Calculated properties

Crystal, Symmetry, Method, Result
AuCs8I3Br4, "R-3m, #166", r2SCAN+rVV10, mean Bader charge on cesium atoms 0.82 e; mean Bader charge on gold atoms -0.80 e; mean Bader charge on iodine atoms -0.81 e; mean Bader charge on bromine atoms -0.84 e
BaPtV2O8, C2/m, r²SCAN, shear modulus 29.4 GPa; Young's modulus 75.2 GPa; Poisson's coefficient ν 0.28; theoretical density 5.13 g/cc; bulk modulus (K) 46.8 GPa; universal anisotropy 1.1
InMn4Ti5, "P4/mmm, #123", r²SCAN, mean Bader charge on titanium atoms 1.09 e; mean Bader charge on manganese atoms -1.16 e; mean Bader charge on indium atoms -0.80 e
EuCo2As2O8, "R-3, #148", r2SCAN+U, formation energy per atom -1.79 eV atom⁻¹
PaCr2Na3Te6, "C2/m, #12", r2SCAN+rVV10, formation energy per atom -0.86 eV atom⁻¹
Ti6MgS12, "C2/m, #12", r²SCAN, elastic constant C11 56.7 GPa; elastic constant C12 18.9 GPa; elastic constant C13 31.8 GPa; elastic constant C22 151 GPa; elastic constant C23 33.4 GPa; elastic constant C33 110 GPa
SbPOF8, P21/c, r2SCAN+rVV10, E above hull 0.0 meV per atom; cohesive energy 4.06 eV atom⁻¹; theoretical density 3.44 g/cc; formation energy with SOC -2.579 eV atom⁻¹
Al7Pd4Y3, "C2/m, #12", r²SCAN, elastic constant C46 1.0 GPa
ReI3, P21/m, r2SCAN+rVV10, hole eff. mass (4° from a) 2.9 m₀; m* of holes at 4° from the normal to (001) 4.8 m₀; hole mass along the b-axis 5.4 m₀
C18H10Br2N2O4, "P21/c, #14", r2SCAN+rVV10, C 2p electron count per atom (filled states) 2.6; C 2p-band center vs. VBM (occupied states) -5.13 eV; H 1s electron count per atom (filled states) 0.6; H 1s-band center vs. VBM (occupied states) -5.95 eV; O 2p electron count per atom (filled states) 4.5; O 2p-band center vs. VBM (occupied states) -4.45 eV
Ag4TeF10, I4/m, r²SCAN, magnetic moment on the silver atom 0.33 μ_B
K3Sb7O9S3, "P63, #173", r²SCAN, principal component of the electric field gradient at the potassium site 3.67 ×10²¹ V/m²; η_Q(K) 0.49; K NQCC (absolute value) 5.35 MHz; maximum potassium nuclear quadrupole resonance (NQR) frequency 2.78 MHz; principal component of the electric field gradient at the sulfur site 12.3 ×10²¹ V/m²; η_Q(S) 0.19
C18H15ClO4, "P21, #4", r2SCAN+SOC, magnitude of the valence-band spin splitting 0.00 meV; spin splitting of the conduction band 0.00 meV
Ag3SnP7, P21/m, GW (G₀W₀@r2SCAN), calculated lowest direct bandgap 1.14 eV; VBM quasiparticle weight Z 0.76; Z(CBM) 0.78; calculated E_g (with SOC) 0.98 eV; calculated smallest same-k valence-to-conduction gap with SOC 1.14 eV
SrMoON2, P21/c, r²SCAN, mean Bader charge on strontium atoms 1.60 e; mean Bader charge on molybdenum atoms 2.38 e; mean Bader charge on oxygen atoms -1.28 e; mean Bader charge on nitrogen atoms -1.35 e
Cu3SrSe3, "R-3, #148", r²SCAN, interband ε_2 at 3 eV 2.5; interband ε_2 at 5 eV 5.5
Zn7Au5, "C2/m, #12", r²SCAN, σ_abs/V for a small spherical nanoparticle in water at λ = 400–700 nm 15 μm²/μm³; σ_abs/V for a small spherical nanoparticle in water at λ = 700–1350 nm 2.3 μm²/μm³
TlHg3, "Pm-3m, #221", r²SCAN, bare plasma frequency ω_pl 6.64 eV; RMS Fermi velocity 12.6 ×10⁵ m/s; interconnect figure of merit ρλ 14.4 ×10⁻¹⁶ Ω m²
Sn2AgAs3, "Cc, #9", r2SCAN+rVV10, principal component of the electric field gradient at the silver site 3.28 ×10²¹ V/m²; η_Q(Ag) 0.58
TiCr2O5, "Cmcm, #63", r2SCAN+U, mean atomic spin moment of chromium including its induced spin density 3 μ_B
Co4Fe3Mn, "P4/mmm, #123", r²SCAN, volume per atom 11.5 Å^3/atom
ordered In0.75Al0.25P, "P-43m, #215", r²SCAN, electron density-of-states effective mass 0.14 m₀; conduction-band effective DOS at 300 K 1.4e+18 per cm³; E_CB2 − E_CB1 0.38 eV; m_h* 0.58 m₀; valence-band density-of-states effective mass 2.3 m₀; valence-band effective DOS at 300 K 8.8e+19 per cm³
InCuPt14, "Amm2, #38", r²SCAN, volume per atom 15.3 Å^3/atom
SiH4Se, "Amm2, #38", r2SCAN+rVV10, conduction-band effective mass along a 0.12 m₀; electron m* (∥ c) 2.3 m₀; electron effective mass along [010] 3.0 m₀
Rb3ZnSn4, Pmmn, r²SCAN, Zn 3d partial density of states at the Fermi level per eV per Zn atom 0.006; Sn 5s partial density of states at the Fermi level per eV per Sn atom 0.019; Sn 5p partial density of states at the Fermi level per eV per Sn atom 0.54
Rb3NaAu2Sb2, Pm, r2SCAN+rVV10 shifted to the HSE06 gap, refractive index n at 35° from [100] (λ = 589 nm) 2.85; refractive index n_b at 589 nm 4.16; principal refractive index at 589 nm (axis inclined 53° to c) 4.16
CoAcAsO6, "C2, #5", r2SCAN+U shifted to the HSE06 gap, photon energy at which the direct absorption coefficient reaches 1 μm⁻¹ 3.07 eV; calculated excess of the optical onset over the energy gap 0.04 eV; photon energy at which the direct absorption coefficient reaches 10 μm⁻¹ 3.56 eV; coefficient of direct absorption for 589 nm light 0.00 per μm; ideal solar conversion efficiency of a 0.5 micron thick PV cell without phonon-assisted absorption 3.7 %
IrGa2Ge, Cmcm, r²SCAN, volume per atom 16.3 Å^3/atom
Rb4SbBr, C2/c, r2SCAN+rVV10, volume per atom 52.9 Å^3/atom
PdNaCsH2, "I4mm, #107", r2SCAN shifted to the HSE06 gap, calculated excess of the optical onset over the energy gap 0.79 eV; photon energy at which the direct absorption coefficient reaches 10 μm⁻¹ 1.62 eV; ideal solar conversion efficiency of a 0.5 micron thick PV cell without phonon-assisted absorption 11.8 %
CuSr2As2, "C2/m, #12", r2SCAN+rVV10, ⟨V_Bader⟩(Sr) 19.7 Å3; ⟨V_Bader⟩(Cu) 18.4 Å3; ⟨V_Bader⟩(As) 32.7 Å3
PtTi2ZrN, "P4/mmm, #123", r²SCAN, minimum Ti–N interatomic distance 2.05 Å; minimum Zr–N interatomic distance 2.20 Å; minimum Zr–Pt interatomic distance 2.90 Å